First-principles data

| crystal | symmetry | system | functional | remark | result |
|---|---|---|---|---|---|
| OH on Se's site in free-standing monolayer 1T-SnSe2 | - | - | HSE06 | a shallow level, mostly set by the cell's size; depends on the cell's size; such values missed their lab check | ε(0/+) − E_v 1.16 eV; E_c − ε(0/+) 0.37 eV; Fermi-level position of the +1/0 charge-state transition, with the vacuum level as zero -5.42 eV |
| 4H-SiC | P63mc | Y on C's site, on the 2a site with 4 Si neighbours at a mean 1.89 Å | r2SCAN with HSE06 band edges | an unsure finite-size correction; less sure for a partly filled d or f shell; the host's gap may be too narrow; this method missed its lab check | ε(3+/4+) − E_v 0.63 eV; E_c − ε(3+/4+) 2.50 eV; ε(2+/3+) − E_v 1.27 eV; E_c − ε(2+/3+) 1.87 eV |
| α-Al2O3 | R-3c | Hf on Al's site, in its lowest form at each charge | r2SCAN | not checked against measurements | ε(0/+) − E_v 5.94 eV; pressure coefficient of the (+1/0) transition level relative to the valence band maximum 6 meV/GPa; pressure coefficient of the (+1/0) transition level relative to the conduction band, as depth below the CBM 44 meV/GPa |
| ordered GeSe0.75S0.25 | #2 | Zr_Ge, an ordered alloy, on the 2i site with 1 S + 2 Se neighbours at a mean 2.53 Å | HSE06 | a lower state may be missing; less sure for a partly filled d or f shell | ε(+/2+) − E_v 0.52 eV; E_c − ε(+/2+) 0.94 eV; ε(0/+) − E_v 1.20 eV; E_c − ε(0/+) 0.26 eV |